Task: estimate the LAK ΔSCF on r²SCAN geometries result for a metal with a share of the trapped electrons at an O vacancy (charge 0) in amorphous InGaZnO4 of low density (5.53 g/cm³) (remark: not checked against measurements; a learned potential made the glass; some sites may ionize in a larger cell; some sites include a lasting rearrangement of the glass).
Answer: Ga 2p BE shift vs. the defect-free film's Ga mean (average of 22 Ga sites) -0.50 eV, lowest shift in Ga 2p core-electron binding energy (ΔCEBE) among 22 gallium sites, measured from the gallium mean in the defect-free film -1.27 eV, highest gallium 2p binding-energy shift among the 22 sites occupied by gallium, with that element's mean in the defect-free film taken as zero 0.31 eV, 1σ scatter in ΔEB(Ga 2p) over 22 sites where the atom is Ga 0.34 eV, In 3d BE shift vs. the defect-free film's In mean (average of 25 In sites) -0.30 eV and lowest shift in In 3d core-electron binding energy (ΔCEBE) among 25 indium sites, measured from the indium mean in the defect-free film -1.30 eV